DFT results

With HSE06, we obtain for Be1 Mg1 Te3 Zn1 (P3m1, No. 156) a theoretical maximum gap around the Fermi energy of 2.799 eV and a theoretical gap between the highest occupied and lowest unoccupied levels of 2.799 eV.
With r2SCAN+D3(BJ)-ATM, we obtain for a substitutional Mg impurity at the Al site in Al1 O4 V1 (P2/c, No. 13) (on 1 of 4 sublattice sites) (remark: doubtful) a theoretical maximum gap around the Fermi energy of 1.292 eV.